First-principles data

1. monoclinic In4Ga2Sb3As3 (No. 8): PBEsol V/N 29 Å³/atom
2. rhombohedral MgFeO3 (No. 148): rev-vdW-DF2 (remark: doubtful: the average over energy may be far from the value at the Fermi level itself, and can even change the other way) density of electronic states g(E) within roughly 0.2 eV on either side of the Fermi level 0.575 states/eV per atom
3. rhombohedral ZrTi4N5 (No. 166): GFN1-xTB (tight binding) compression modulus 236 GPa
4. trigonal Al2AsBi (No. 156), lattice fixed to that of Al2AsSb: HSEsol calculated direct band gap 0.259 eV
5. Sn8S3Se3Te2 (Pm), +1.5% uniaxial strain along [100]: rev-vdW-DF2 V/N 28 Å³/atom
6. tetragonal Sr2ZrRuO6 (No. 127), uniaxial [110] strain of +1%: r2SCAN density of electronic states g(E) within roughly 0.4 eV on either side of the Fermi level 0.361 states/eV per atom
7. monoclinic IrCoNi2Si4 (No. 6), (001)-plane biaxial strain: +1.5%: PBEsol calculated energy gap 0.0 eV
8. monoclinic CoIrRu2CuAl5 (No. 6): SevenNet-0 (machine-learned potential) compression modulus 177 GPa